DFT results

We ran r2SCAN on tungsten silicide [I4/mmm] (C11b-type, uniaxial deformation normal to the (001) plane, zero transverse strain) (remark: not checked against measurements; approximate; only a few wavevectors were tested) and found that its soft-phonon-limited theoretical strength (true stress) is 35.6 GPa and its tensile engineering strain at first instability is 10.4 %.
We ran r2SCAN on iridium [Fm-3m] (tensile axis ∥ [211], all other σ_ij = 0) (remark: not checked against measurements; approximate; only a few wavevectors were tested) and found that its soft-phonon-limited theoretical strength (true stress) is 31.2 GPa and its tensile engineering strain at first instability is 6.8 %.
We ran r2SCAN on metallic rhodium [Fm-3m] (compression ∥ [111], all other σ_ij = 0) (remark: not checked against measurements; run without spin, though a magnetic state lies lower at the highest stress; approximate; only a few wavevectors were tested) and found that its soft-phonon-limited theoretical strength (true stress) is 62.1 GPa and its nominal compressive strain at the onset of instability is 10.7 %.
When W [Im-3m] (in hydrostatic tension) is calculated with r2SCAN (remark: not checked against measurements; approximate; only a few wavevectors were tested), the soft-phonon-limited theoretical strength (true stress) is 50.1 GPa and the mean linear strain ε_eng at first instability is 10.2 %.
We ran r2SCAN on cobalt disilicide [Fm-3m] (C1 (fluorite) structure, fully relaxed tensile deformation in the [210] direction) (remark: not checked against measurements; approximate; only a few wavevectors were tested) and found that its soft-phonon-limited theoretical strength (true stress) is 16.3 GPa and its tensile engineering strain at first instability is 11.0 %.
When Ga2O3 [C2/m] (β-gallia-type structure, axes b < c < a, β = 104°, in biaxial tension in (010), equal strains in the plane, free along its normal) is calculated with r2SCAN (remark: not checked against measurements; approximate; only a few wavevectors were tested), the Cauchy stress at the first lattice instability (elastic type) is 20.2 GPa and the critical biaxial engineering strain ε_c for the first instability is 6.8 %.
When copper [Fm-3m] (compression ∥ [111], all other σ_ij = 0) is calculated with r2SCAN (remark: not checked against measurements; approximate; only a few wavevectors were tested), the Cauchy stress at the first lattice instability (elastic type) is 27.3 GPa and the nominal compressive strain at the onset of instability is 12.3 %.
We ran r2SCAN on nickel monoaluminide [Pm-3m] ([111] tensile test at a constant confining pressure of 8 GPa, other stresses relaxed, stress and strain measured from the hydrostatically compressed state) (remark: not checked against measurements; approximate; only a few wavevectors were tested) and found that its soft-phonon-limited theoretical strength (true stress) is 28.1 GPa and its tensile engineering strain at first instability is 14.5 %.
When carbon [Fd-3m] (tensile axis ∥ [210], all other σ_ij = 0) is calculated with r2SCAN (remark: not checked against measurements; approximate; only a few wavevectors were tested), the Cauchy stress at the first lattice instability (elastic type) is 126.8 GPa and the tensile engineering strain at first instability is 19.9 %.
We ran r2SCAN on zirconium boride [P6/mmm] (AlB2-type crystal, [1-100] shear loading on (0001), cell otherwise free to relax) (remark: not checked against measurements; approximate; only a few wavevectors were tested) and found that its soft-phonon-limited theoretical strength (true stress) is 41.1 GPa and its engineering shear strain at which the crystal first becomes unstable is 23.2 %.
When aluminium [Fm-3m] ((111)[11-2] shear at a constant hydrostatic pressure of 4 GPa, other stress components relaxed, stress and strain relative to the hydrostatic state) is calculated with r2SCAN (remark: not checked against measurements; approximate; only a few wavevectors were tested), the soft-phonon-limited theoretical strength (true stress) is 4.56 GPa and the engineering shear strain at which the crystal first becomes unstable is 15.5 %.
When MoSi2 [I4/mmm] (C11b structure, in tension along [101], other stresses relaxed) is calculated with r2SCAN (remark: not checked against measurements; approximate; only a few wavevectors were tested), the soft-phonon-limited theoretical strength (true stress) is 35.7 GPa and the tensile engineering strain at first instability is 11.8 %.
We ran r2SCAN on columbium [Im-3m] (tensile axis ∥ [110], all other σ_ij = 0) (remark: not checked against measurements; approximate; only a few wavevectors were tested) and found that its Cauchy stress at the first lattice instability (elastic type) is 12.7 GPa and its tensile engineering strain at first instability is 13.0 %.
When titanium(III) nitride [Fm-3m] (one-dimensional strain normal to (111), laterally clamped) is calculated with r2SCAN (remark: not checked against measurements; approximate; only a few wavevectors were tested), the soft-phonon-limited theoretical strength (true stress) is 51.8 GPa and the tensile engineering strain at first instability is 12.0 %.
When elemental ruthenium [P63/mmc] (tensile axis [0001], superimposed isotropic tension held at 2 GPa, remaining stresses relaxed, with the hydrostatically expanded crystal as the stress and strain reference) is calculated with r2SCAN (remark: not checked against measurements; approximate; only a few wavevectors were tested), the soft-phonon-limited theoretical strength (true stress) is 33.1 GPa and the tensile engineering strain at first instability is 7.0 %.
When gallium mononitride [P63mc] (wurtzite, (10-10)[0001] shear, all other stress components relaxed) is calculated with r2SCAN (remark: not checked against measurements; approximate; only a few wavevectors were tested), the Cauchy stress at the first lattice instability (elastic type) is 27.1 GPa and the engineering shear strain at which the crystal first becomes unstable is 32.5 %.
When Mo [Im-3m] (in shear on (112) along [11-1], other stresses relaxed) is calculated with r2SCAN (remark: not checked against measurements; approximate; only a few wavevectors were tested), the soft-phonon-limited theoretical strength (true stress) is 20.6 GPa and the engineering shear strain at which the crystal first becomes unstable is 27.7 %.
We ran r2SCAN on trisilicon tetranitride [P63/m] (β-Si3N4 type, under purely uniaxial compressive stress along [0001]) (remark: not checked against measurements; approximate; only a few wavevectors were tested) and found that its Cauchy stress at the first lattice instability (elastic type) is 83.1 GPa and its nominal compressive strain at the onset of instability is 11.5 %.